Calculated properties

Calculations on CuFe(PO4)2 in No. 146 with HSE06 hybrid DFT yield a computed band gap of 0.98 eV.
With HSE06 hybrid DFT, we obtain for Ca7V3N9 in No. 11 a computed band gap of 1.23 eV.
Calculations on Ba2YS3 in No. 12 with r2SCAN+rVV10 yield a computed band gap of 0.00 eV.
Calculations on La3Ni2Ru in No. 123 with r2SCAN meta-GGA yield a computed band gap of 0.00 eV.
With HSE06 hybrid DFT, we obtain for CrOBr2 in Immm a computed band gap of 0.00 eV.
With HSE06 hybrid DFT, we obtain for Ca2IrP2 in No. 12 a computed band gap of 0.00 eV.
With r2SCAN meta-GGA, we obtain for WCr2Ga in No. 123 a computed band gap of 0.00 eV.
With HSE06 hybrid DFT, we obtain for KLiCoCl4 in No. 11 a computed band gap of 4.58 eV.
Calculations on K2Ag2ZrSe4 in No. 21 with HSE06 hybrid DFT yield a computed band gap of 2.40 eV.
With HSE06 hybrid DFT, we obtain for Ca2Co2P2N in C2/m a computed band gap of 0.00 eV.
With HSE06 hybrid DFT, we obtain for Li2PdF4 in No. 14 a computed band gap of 2.96 eV.
Calculations on Ba2GaSbO6 in No. 225 with HSE06 hybrid DFT yield a computed band gap of 2.14 eV.
With r2SCAN+rVV10, we obtain for TaNbSe4 in P-6m2 a computed band gap of 0.10 eV.
Calculations on K3AlSe3 in P21/c with HSE06 hybrid DFT yield a computed band gap of 3.52 eV.
With HSE06 hybrid DFT, we obtain for SrCa6O(PO4)4 in No. 166 a computed band gap of 5.95 eV.
With r2SCAN+U, we obtain for Rb2MnU3O12 in No. 166 a computed band gap of 1.99 eV.
With HSE06 hybrid DFT, we obtain for AgCrF6 in No. 2 a computed band gap of 2.44 eV.
Calculations on NaEr(PO4)F in No. 12 with HSE06 hybrid DFT (remark: 4f levels left out) yield a computed band gap of 7.55 eV.
Calculations on Bi6SiTe10 in No. 166 with HSE06 hybrid DFT yield a computed band gap of 0.91 eV.
Calculations on Y3FeAl3Si2 in No. 189 with r2SCAN meta-GGA yield a computed band gap of 0.00 eV.
Calculations on V3O5F in P2/m with HSE06 hybrid DFT yield a computed band gap of 1.34 eV.
With GW (G0W0@r2SCAN), we obtain for Ba3Sn2O7 in No. 139 a computed band gap of 3.97 eV.
Calculations on anosovite-type tantalum(V) nitride with HSE06 hybrid DFT yield a computed band gap of 2.26 eV.
With HSE06 hybrid DFT, we obtain for CaLaCuS3 in No. 62 a computed band gap of 2.44 eV.